Calculated properties

- CdB₂H₈ in P4₂nm, No. 102: DFT (LDA) calculated energy band gap 3.42 eV
- orthorhombic WP₂ (010) surface, 11.1 Å thick film: revPBE vacuum work function 4.78 eV
- face-centered cubic Ag: DFT-PBEsol electronic density of states near the Fermi level (within about 0.2 eV) 0.263 states/eV per atom, average Fermi velocity 14.17 10⁵ m/s
- PbMgSe2 in R-3m, (11-20) surface, 6.1 Å film: DFT-r2SCAN VBM depth below vacuum 4.52 eV
- Nb₂C (112̄0) surface in P3̄m1, No. 164, 7.8 Å thick film: SevenNet-l3i5 (machine-learned potential) surface energy 2.66 J/m2
- C54 TiGe2 in Fddd, (100) surface, 3.7 Å film: DFT (LDA) surface energy 1.76 J/m2
- Pb3Se2Te in Immm, (100) surface, 6.7 Å film: DFT-PBE EA 4.42 eV
- HfZr2Se6 in R-3, sheet, 1 layer: HSE06@PBE calculated energy band gap 1.41 eV
- TiGeSi, film with its surfaces parallel to the (010) planes, ~8 Å thick, indexed on the ordered crystal's axes: DFT-PBE electronic density of states near the Fermi level (within about 0.2 eV) 0.537 states/eV per atom
- TiNbFe4 in P63mc: DFT (LDA) unit-cell parameter a 4.625 Å, length of lattice vector c 7.603 Å, ρ_calc 8.586 g cm⁻³, mean nearest-neighbor separation 2.416 Å, average distance d_avg from Fe to the 6 nearest atoms 2.328 Å
- HfZrMo₂S₈ in Pm, No. 6: r²SCAN+D3(BJ) ρ_calc 5.024 g cm⁻³, mean nearest-neighbor separation 2.477 Å, unit-cell parameter a 5.809 Å, unit-cell parameter b 3.352 Å, length of lattice vector c 12.34 Å, conventional unit cell angle β 99.03 degrees
- Sc₃Pb (100) surface in I4/mmm, No. 139, 4.3 Å thick film: DFT-PBE calculated energy band gap 0.00 eV